First-principles data

* Ir(111), with a quarter layer of O in fcc hollows (2×2), O atom (bonded to O, and to Ir of the surface) of intact adsorbed O2, coverage 0.98 per nm²: r2SCAN ΔSCF on r2SCAN+rVV10 geometries (remark: not checked against measurements) O 1s CLS relative to O coordinated to 2 H in an isolated H2O molecule, with the pre-adsorption surface work function added -3.57 eV, initial-state O 1s binding energy shift (vs. O bound to 2 H in gaseous H2O, work function of the adsorbate-free surface added) 2.61 eV, core-hole screening part of ΔE_B(O 1s) relative to O coordinated by 2 H in H2O(g), with the adsorbate-free work function Φ added -6.18 eV